crystal, case, theory, remark, quadrupole coupling C_Q of ¹⁷O [MHz]
amorphous InGaZnO4 generated with a cooling rate of 270 K/ps, "O atom (bonded to 2 In, 1 Ga and 1 Zn at 1.86 to 2.30 Å), defect-free, quenched sample 1", r2SCAN with semicore states, such values missed their lab check; a learned potential made the glass, -2.10